formula  symmetry  system  functional  density of states within about 0.4 eV of the Fermi level [states/eV per atom]
Rh2AgSi  P4/mmm  Ge substitutional on Si, 1-in-8 replacement  r2SCAN+D3(BJ)  0.440